Computed values

When a neutral Se vacancy (V_Se) in α-copper indium diselenide (under selenium-rich conditions) is calculated with r2SCAN, the formation energy E_f is 2.27 eV.

When an Al-on-Mg substitution (Al_Mg) in magnesium tantalate (MgTa2O6) (space group Pbcn, #60) is calculated with r2SCAN with HSE06 band edges (remark: further charges may be stable), the E(+1/0) - E_VBM is 4.82 eV and the E_CBM - E(+1/0) is 0.94 eV.

When the (102) surface of ZrS3 (space group P21/m) (ending in S over S, Zr, S, S, S and S, from the bulk band edges) is calculated with HSE06, the E_vac − E_VBM is 6.42 eV.

When the (1 0 2) surface plane of terbium manganese silicide TbMnSi (space group P4/nmm, #129) (Si-terminated, with Tb and Mn beneath) is calculated with r2SCAN (remark: 4f moments left out), the local magnetic moment of the topmost Mn atoms is 3.66 μ_B.